First-principles data

monoclinic HfO2 (P21/c), Mg on Hf's site next to W on Hf's site, charge -1, spin 1/2, about C1 symmetry, nucleus: Hf with 7 O at 2.04 to 2.24 Å, 3.48 Å from the atom with the most spin | HSE06 (remark: hardly checked against measurements for such a metal; the isotropic part lacks core polarization) | smallest-magnitude principal value of the ¹⁷⁷Hf hyperfine tensor: 6.35 MHz | intermediate-magnitude principal value of the ¹⁷⁷Hf hyperfine tensor: 6.83 MHz | ¹⁷⁷Hf A-tensor eigenvalue of largest magnitude: 7.31 MHz
monoclinic O2Zr (P21/c), complex of substitutional Ta on the Zr site and substitutional Hf on the Zr site (Ta_Zr–Hf_Zr), charge 0, spin 1/2, about C1 symmetry, nucleus: Hf with 7 O at 2.05 to 2.26 Å, part of the defect, 3.45 Å from the atom with the most spin | HSE06 (remark: hardly checked against measurements for such a metal; the isotropic part lacks core polarization) | smallest-magnitude principal value of the ¹⁷⁷Hf hyperfine tensor: 0.76 MHz | intermediate-magnitude principal value of the ¹⁷⁷Hf hyperfine tensor: 0.97 MHz | ¹⁷⁷Hf A-tensor eigenvalue of largest magnitude: 1.11 MHz